Computed values

## GeIrSe [P21], vacancy on the Se sublattice, 2a site, fractional coordinates 0.15, 0.75, 0.62, growth limit where the defect forms most readily
r2SCAN with HSE06 band edges results
remark: further charges may be stable
defect formation energy of the 0 charge state for EF at the valence band edge: 2.24 eV
defect formation energy of the -1 charge state for EF at the valence band edge: 3.31 eV
defect formation energy of the -2 charge state for EF at the valence band edge: 4.42 eV
defect formation energy of the -3 charge state for EF at the valence band edge: 6.20 eV
defect formation energy of the -4 charge state for EF at the valence band edge: 7.83 eV

## Sr4AgF10 [R-3m], (01-18) surface plane, top layer F, then F and Sr, from the bulk band edges
HSE06 results
ionization potential (IP): 7.1 eV

## TlLaGeSe4 [Pbca], Mg replacing La, in the growth environment that most promotes this defect
r2SCAN+rVV10 with HSE06 band edges results
defect formation energy with EF halfway between the VBM and CBM: 0.55 eV

## GdZnGa [P63/mmc], (0001) surface plane, top layer ZnGa, then Gd and, on the other side, top layer Gd, then ZnGa
r2SCAN results
average surface energy: 1.20 J m-2
average isotropic surface stress (positive = tensile): 0.5 N/m

## Ca2SiB2O7 [P-421m], Al replacing Si
r2SCAN with HSE06 band edges results
remark: further charges may be stable
number of unpaired electrons (q = 0): 1
number of unpaired electrons (q = -1): 0.00

## In2GaAs3 [I-4m2], (116) surface plane, top layer In2GaAs3, then In2GaAs3, from the bulk band edges
HSE06 results
CBM depth below vacuum: 4.6 eV

## Cu2CdGeSeS3 [Cm], (11-2) surface plane, top layer Cu, then S, from the bulk band edges
r2SCAN results
ionization potential (IP): 5.2 eV

## CaPbF6 [Fm-3m], Li replacing Ca
HSE06 results
trap level Et − Ev (+/-): 1.74 eV
trap depth Ec − Et (+/-): 4.25 eV

## GaAs, interstitial H neighboring a Ga antisite on the As site
HSE06 results
remark: shallow levels aren't counted
upper limit of the stable charge-state range: 1 e
min. stable charge state: -1 e

## C8H6Br2CdN4 [Cmcm], (001) surface, ending in Br over CdC8N4H6
r2SCAN+rVV10 results
γ_surf: 0.2 J m-2

## YPd2Ga3 [P6/mmm], (10-11) surface, ending in YGa2 over Pd
r2SCAN results
WF: 3.9 eV

## AgPdRhO4 [Imma], (001) surface plane, top layer half a layer of Ag, then 2 O
r2SCAN results
WF: 4.6 eV

## Sb4(P2Se6)3 [P21/c], interstitial H
HSE06 results
trap level Et − Ev (+/-): 1.33 eV
trap depth Ec − Et (+/-): 0.74 eV

## HfZrO4 [Pc], Si on Hf's site next to a vacancy of O, an ordered alloy
r2SCAN results
metastable trap level Et − Ev (2+/+): 3.32 eV
metastable trap level Et − Ev (+/0): 3.44 eV

## cubic Sc2O3, vacancy on the O sublattice neighboring N replacing O
HSE06 results
remark: N_O–v_O(+6) may not be converged
total magnetic moment in charge state +6: 1 μ_B

## MgHg4S5 [I-4m2], Hg vacancy, site 4e at 0 0 0.2
r2SCAN+rVV10 with HSE06 band edges results
remark: further charges may be stable
trap level Et − Ev (4+/2+): 0.28 eV
trap depth Ec − Et (4+/2+): 0.68 eV
trap level Et − Ev (2+/2-): 0.58 eV
trap depth Ec − Et (2+/2-): 0.38 eV